Formula	System	Theory	Remark	Result
solid Al(C9H19N2)2Cl (C9H19N2 has SMILES CCC(=NC(C)C)[N-]C(C)C)	2 formula units per primitive cell of the C2/c molecular crystal	r²SCAN+rVV10//rev-vdW-DF2	the same calculation in rev-vdW-DF2 missed its lab check on differences between like compounds	electronic sublimation energy (no vibrational corrections) 139.5 kJ mol⁻¹; Δ_subH at 298 K (approximated by static Δ_subE − 2RT) 134.6 kJ mol⁻¹
ZrBr4(cr)	molecular crystal, space group Pa-3, 8 formula units per primitive cell, hypothetical packing copied from the Ti analogue	r²SCAN-D4//rev-vdW-DF2	the same calculation in rev-vdW-DF2 missed its lab check on differences between like compounds; the real compound may be bridged, and far less volatile	electronic sublimation energy (no vibrational corrections) 52.8 kJ mol⁻¹; latent heat of sublimation at 298 K 47.8 kJ mol⁻¹; ΔE_disp (D4 part of the static sublimation energy) 33.7 kJ mol⁻¹
Yb(C5H5)3(cr)	molecular solid, SG P212121, 4 f.u./primitive cell	r²SCAN+rVV10//rev-vdW-DF2	the same calculation in rev-vdW-DF2 missed its lab check on differences between like compounds	electronic sublimation energy (no vibrational corrections) 127.1 kJ mol⁻¹; latent heat of sublimation at 298 K 121.4 kJ mol⁻¹
the sublimation 1/2 Mg2(dmamp)2(acac)2(s) → MgC11H21NO3(g)	molecular crystal, space group P-1, 1 formula unit per primitive cell	r²SCAN+rVV10//rev-vdW-DF2	the same calculation in rev-vdW-DF2 missed its lab check on differences between like compounds	electronic sublimation energy (no vibrational corrections) 203.3 kJ mol⁻¹; latent heat of sublimation at 298 K 197.6 kJ mol⁻¹
solid Zr(C7H7)(C5H5) (C7H7 has SMILES C1=CC=C[CH-]C=C1)	molecular crystal, space group Pnma, 4 formula units per primitive cell	rev-vdW-DF2	this method missed its lab check on differences between like compounds; this functional's sublimation energies depend on the pseudopotentials	electronic sublimation energy (no vibrational corrections) 107.0 kJ mol⁻¹; latent heat of sublimation at 298 K 101.0 kJ mol⁻¹; intermolecular cohesive energy (molecules fixed in their crystal conformation) 108.5 kJ mol⁻¹; energy change upon gas-phase geometry optimization of a molecule extracted from the crystal -1.5 kJ mol⁻¹
solid Zr(hmds)(C5H5)Cl2	molecular crystal, space group P-1, 2 formula units per primitive cell, hypothetical packing copied from the Ti analogue	r²SCAN-D4//rev-vdW-DF2	the same calculation in rev-vdW-DF2 missed its lab check on differences between like compounds	electronic sublimation energy (no vibrational corrections) 105.6 kJ mol⁻¹; Δ_subH at 298 K (approximated by static Δ_subE − 2RT) 100.6 kJ mol⁻¹; ΔE_disp (D4 part of the static sublimation energy) 67.8 kJ mol⁻¹
vaporization of solid PbBr2 to PbBr2(g)	chain structure, space group Pnma, 4 formula units per primitive cell	r²SCAN+rVV10//rev-vdW-DF2	the same calculation in rev-vdW-DF2 missed its lab check on differences between like compounds	electronic sublimation energy (no vibrational corrections) 189.1 kJ mol⁻¹; latent heat of sublimation at 298 K 184.3 kJ mol⁻¹
solid Ga(py)Br3	4 formula units per primitive cell of the P21/c molecular crystal	r²SCAN+rVV10//rev-vdW-DF2	the same calculation in rev-vdW-DF2 missed its lab check on differences between like compounds	electronic sublimation energy (no vibrational corrections) 116.7 kJ mol⁻¹; Δ_subH at 298 K (approximated by static Δ_subE − 2RT) 111.8 kJ mol⁻¹
solid Sn(C6H11)3Cl (C6H11 has SMILES [CH-]1CCCCC1)	4 formula units per primitive cell of the P21/c molecular crystal	r²SCAN-D4//rev-vdW-DF2	the same calculation in rev-vdW-DF2 missed its lab check on differences between like compounds; the crystal's structure is less sure, from a coarse mesh	electronic sublimation energy (no vibrational corrections) 125.0 kJ mol⁻¹; Δ_subH at 298 K (approximated by static Δ_subE − 2RT) 120.0 kJ mol⁻¹; ΔE_disp (D4 part of the static sublimation energy) 81.8 kJ mol⁻¹
solid In(tBu)3	4 formula units per primitive cell of the P21/c molecular crystal	PBE0-D4//rev-vdW-DF2	the same calculation in rev-vdW-DF2 missed its lab check on differences between like compounds	electronic sublimation energy (no vibrational corrections) 79.6 kJ mol⁻¹; Δ_subH at 298 K (approximated by static Δ_subE − 2RT) 74.7 kJ mol⁻¹; ΔE_disp (D4 part of the static sublimation energy) 93.7 kJ mol⁻¹
solid Si6Cl12 (SMILES Cl[Si]1(Cl)[Si](Cl)(Cl)[Si](Cl)(Cl)[Si](Cl)(Cl)[Si](Cl)(Cl)[Si]1(Cl)Cl)	2 formula units per primitive cell of the C2/c molecular crystal	PBE0-D4//rev-vdW-DF2	the same calculation in rev-vdW-DF2 missed its lab check on differences between like compounds	electronic sublimation energy (no vibrational corrections) 112.5 kJ mol⁻¹; latent heat of sublimation at 298 K 107.6 kJ mol⁻¹; ΔE_disp (D4 part of the static sublimation energy) 136.1 kJ mol⁻¹
sublimation of 2 HfI4(s) to Hf2I8(g)	polymeric chains, space group C2/c, 4 formula units in the primitive cell	r²SCAN-D4//rev-vdW-DF2	the same calculation in rev-vdW-DF2 missed its lab check on differences between like compounds	electronic sublimation energy (no vibrational corrections) 164.7 kJ mol⁻¹; latent heat of sublimation at 298 K 159.8 kJ mol⁻¹
solid Si12H12O18 (SMILES O1[SiH]2O[SiH]3O[SiH]4O[SiH]1O[SiH]1O[SiH](O2)O[SiH]2O[SiH]5O[SiH](O[SiH](O2)O3)O[SiH](O[SiH](O5)O1)O4)	crystal type: molecular, space group: Pbca, formula units per cell: 8	r²SCAN-D4//rev-vdW-DF2	the same calculation in rev-vdW-DF2 missed its lab check on differences between like compounds	electronic sublimation energy (no vibrational corrections) 145.2 kJ mol⁻¹; Δ_subH at 298 K (approximated by static Δ_subE − 2RT) 140.3 kJ mol⁻¹; ΔE_disp (D4 part of the static sublimation energy) 109.7 kJ mol⁻¹
sublimation 1/2 Ir2(C3H3N2)2(CO)4(s) → IrC5H3N2O2(g) (C3H3N2 has SMILES c1cn[n-]c1)	molecular crystal, space group Pnma, 4 formula units per primitive cell, hypothetical packing copied from the Rh analogue	PBE0-D4//rev-vdW-DF2	the same calculation in rev-vdW-DF2 missed its lab check on differences between like compounds	electronic sublimation energy (no vibrational corrections) 202.3 kJ mol⁻¹; Δ_subH at 298 K (approximated by static Δ_subE − 2RT) 197.3 kJ mol⁻¹
Mo(C6H6)(CO)3(cr)	2 formula units per primitive cell of the P21/m molecular crystal	r²SCAN+rVV10//rev-vdW-DF2	the same calculation in rev-vdW-DF2 missed its lab check on differences between like compounds	electronic sublimation energy (no vibrational corrections) 119.3 kJ mol⁻¹; latent heat of sublimation at 298 K 112.3 kJ mol⁻¹
the sublimation Hf2(C6H18N4Si)2(NMe2)4(s) → Hf2(C6H18N4Si)2(NMe2)4(g) (C6H18N4Si has SMILES CN(C)[Si]([N-2])(N(C)C)N(C)C)	molecular crystal, space group P21/c, 2 formula units per primitive cell	rev-vdW-DF2	this method missed its lab check on differences between like compounds; this functional's sublimation energies depend on the pseudopotentials	electronic sublimation energy (no vibrational corrections) 187.4 kJ mol⁻¹; latent heat of sublimation at 298 K 183.9 kJ mol⁻¹; intermolecular cohesive energy (molecules fixed in their crystal conformation) 196.0 kJ mol⁻¹; energy change upon gas-phase geometry optimization of a molecule extracted from the crystal -8.6 kJ mol⁻¹
sublimation Al2(C7H16NO2)2(Me)4(s) → Al2(C7H16NO2)2(Me)4(g) (C7H16NO2 has SMILES COCCNCC(C)(C)[O-])	2 formula units per primitive cell of the P-1 molecular crystal	r²SCAN+rVV10//rev-vdW-DF2	the same calculation in rev-vdW-DF2 missed its lab check on differences between like compounds	electronic sublimation energy (no vibrational corrections) 156.6 kJ mol⁻¹; Δ_subH at 298 K (approximated by static Δ_subE − 2RT) 151.7 kJ mol⁻¹
solid Ga(C2H6Se)Cl3 (C2H6Se has SMILES C[Se]C)	molecular crystal, space group Pbcm, 4 formula units per primitive cell	PBE0-D4//rev-vdW-DF2	the same calculation in rev-vdW-DF2 missed its lab check on differences between like compounds	electronic sublimation energy (no vibrational corrections) 106.1 kJ mol⁻¹; latent heat of sublimation at 298 K 100.6 kJ mol⁻¹; ΔE_disp (D4 part of the static sublimation energy) 86.0 kJ mol⁻¹
sublimation 2 Sm(C2H12B2N)3(s) → Sm2B12C12H72N6(g) (C2H12B2N has SMILES [BH3-][N+]([BH3-])(C)C)	polymeric chains, space group P21/c, 4 formula units in the primitive cell	PBE0-D4//rev-vdW-DF2	the same calculation in rev-vdW-DF2 missed its lab check on differences between like compounds	electronic sublimation energy (no vibrational corrections) 171.1 kJ mol⁻¹; Δ_subH at 298 K (approximated by static Δ_subE − 2RT) 166.2 kJ mol⁻¹
solid Cu(C5H7O2)2	2 formula units per primitive cell of the P21/c molecular crystal	PBE0-D4//rev-vdW-DF2	the same calculation in rev-vdW-DF2 missed its lab check on differences between like compounds	electronic sublimation energy (no vibrational corrections) 126.2 kJ mol⁻¹; latent heat of sublimation at 298 K 121.8 kJ mol⁻¹; ΔE_disp (D4 part of the static sublimation energy) 119.3 kJ mol⁻¹
solid Mo(C4H7)(C5H5)(CO)2 (C4H7 has SMILES C=C([CH2-])C)	molecular crystal, space group P21/c, 4 formula units per primitive cell, hypothetical packing copied from the Cr analogue	r²SCAN-D4//rev-vdW-DF2	the same calculation in rev-vdW-DF2 missed its lab check on differences between like compounds	electronic sublimation energy (no vibrational corrections) 94.6 kJ mol⁻¹; Δ_subH at 298 K (approximated by static Δ_subE − 2RT) 89.7 kJ mol⁻¹; ΔE_disp (D4 part of the static sublimation energy) 52.0 kJ mol⁻¹
solid C12H27S3Sb (SMILES CC(C)(C)[S][Sb]([S]C(C)(C)C)[S]C(C)(C)C)	molecular crystal, space group P63, 2 formula units per primitive cell, an ordered model of a disordered crystal	r²SCAN+rVV10//rev-vdW-DF2	the same calculation in rev-vdW-DF2 missed its lab check on differences between like compounds	electronic sublimation energy (no vibrational corrections) 124.8 kJ mol⁻¹; Δ_subH at 298 K (approximated by static Δ_subE − 2RT) 119.8 kJ mol⁻¹
sublimation 1/2 Al2(C12H27O4Si)2(Me)4(s) → AlC14H33O4Si(g) (C12H27O4Si has SMILES CC(C)(C)O[Si]([O-])(OC(C)(C)C)OC(C)(C)C)	molecular crystal, space group Pnn2, 2 formula units per primitive cell	r²SCAN-D4//rev-vdW-DF2	the same calculation in rev-vdW-DF2 missed its lab check on differences between like compounds	electronic sublimation energy (no vibrational corrections) 152.9 kJ mol⁻¹; Δ_subH at 298 K (approximated by static Δ_subE − 2RT) 148.0 kJ mol⁻¹
solid Mo(iPr-amd)(C5Me5)(NtBu)	molecular solid, SG P212121, 4 f.u./primitive cell	PBE0-D4//rev-vdW-DF2	the same calculation in rev-vdW-DF2 missed its lab check on differences between like compounds	electronic sublimation energy (no vibrational corrections) 106.4 kJ mol⁻¹; Δ_subH at 298 K (approximated by static Δ_subE − 2RT) 101.5 kJ mol⁻¹; ΔE_disp (D4 part of the static sublimation energy) 127.4 kJ mol⁻¹
sublimation In2(C2H7N2)2(Me)4(s) → In2(C2H7N2)2(Me)4(g) (C2H7N2 has SMILES CN(C)[NH-])	P-1 molecular crystal, 1 f.u. per primitive unit cell, hypothetical packing using the Ga analogue as template	r²SCAN-D4//rev-vdW-DF2	the same calculation in rev-vdW-DF2 missed its lab check on differences between like compounds; the real compound may be bridged, and far less volatile	electronic sublimation energy (no vibrational corrections) 97.9 kJ mol⁻¹; latent heat of sublimation at 298 K 91.9 kJ mol⁻¹; ΔE_disp (D4 part of the static sublimation energy) 59.7 kJ mol⁻¹
solid W(C12H18)(CO)3 (C12H18 has SMILES Cc1c(C)c(C)c(C)c(C)c1C)	molecular crystal, space group Pbca, 8 formula units per primitive cell, hypothetical packing copied from the Cr analogue	r²SCAN-D4//rev-vdW-DF2	the same calculation in rev-vdW-DF2 missed its lab check on differences between like compounds	electronic sublimation energy (no vibrational corrections) 125.1 kJ mol⁻¹; Δ_subH at 298 K (approximated by static Δ_subE − 2RT) 120.1 kJ mol⁻¹; ΔE_disp (D4 part of the static sublimation energy) 66.1 kJ mol⁻¹
solid In(C15H22BN6) (C15H22BN6 has SMILES Cc1cc(C)n([BH-](n2nc(C)cc2C)n2nc(C)cc2C)n1)	molecular solid, space group: Pnma, formula units per primitive cell: 4	r²SCAN+rVV10//rev-vdW-DF2	the same calculation in rev-vdW-DF2 missed its lab check on differences between like compounds	electronic sublimation energy (no vibrational corrections) 147.4 kJ mol⁻¹; Δ_subH at 298 K (approximated by static Δ_subE − 2RT) 142.4 kJ mol⁻¹
sublimation Os2(C5HF6N2)2(CO)6(s) → Os2(C5HF6N2)2(CO)6(g) (C5HF6N2 has SMILES FC(F)(F)c1cc(C(F)(F)F)[n-]n1)	2 formula units per primitive cell of the P-421m molecular crystal	r²SCAN+rVV10//rev-vdW-DF2	the same calculation in rev-vdW-DF2 missed its lab check on differences between like compounds	electronic sublimation energy (no vibrational corrections) 150.0 kJ mol⁻¹; latent heat of sublimation at 298 K 145.3 kJ mol⁻¹
solid Ga(C7H9O2)3 (C7H9O2 has SMILES CC(=O)C1=C([O-])CCC1)	molecular crystal, space group P21/c, 4 formula units per primitive cell, hypothetical packing copied from the Al analogue	PBE0-D4//rev-vdW-DF2	the same calculation in rev-vdW-DF2 missed its lab check on differences between like compounds	electronic sublimation energy (no vibrational corrections) 168.9 kJ mol⁻¹; Δ_subH at 298 K (approximated by static Δ_subE − 2RT) 164.0 kJ mol⁻¹; ΔE_disp (D4 part of the static sublimation energy) 180.2 kJ mol⁻¹
solid Ta(C5Me5)(CH2tBu)2(NtBu) (CH2tBu has SMILES CC(C)(C)[CH2-])	molecular crystal, space group P21/c, 4 formula units per primitive cell	r²SCAN-D4//rev-vdW-DF2	the same calculation in rev-vdW-DF2 missed its lab check on differences between like compounds	electronic sublimation energy (no vibrational corrections) 117.6 kJ mol⁻¹; Δ_subH at 298 K (approximated by static Δ_subE − 2RT) 112.6 kJ mol⁻¹; ΔE_disp (D4 part of the static sublimation energy) 85.0 kJ mol⁻¹
Ti(C5H5)2Cl2(cr)	hypothetical molecular crystal built by substitution into the Zr analogue's structure, P-1, 4 f.u. per primitive cell	PBE0-D4//rev-vdW-DF2	the same calculation in rev-vdW-DF2 missed its lab check on differences between like compounds	electronic sublimation energy (no vibrational corrections) 106.7 kJ mol⁻¹; latent heat of sublimation at 298 K 101.6 kJ mol⁻¹; ΔE_disp (D4 part of the static sublimation energy) 88.6 kJ mol⁻¹
sublimation Al2(C7H8NO)2(Me)4(s) → Al2(C7H8NO)2(Me)4(g) (C7H8NO has SMILES CC([O-])c1ccccn1)	hypothetical molecular crystal built by substitution into the Ga analogue's structure, P2/c, 2 f.u. per primitive cell	r²SCAN+rVV10//rev-vdW-DF2	the same calculation in rev-vdW-DF2 missed its lab check on differences between like compounds	electronic sublimation energy (no vibrational corrections) 166.2 kJ mol⁻¹; Δ_subH at 298 K (approximated by static Δ_subE − 2RT) 161.2 kJ mol⁻¹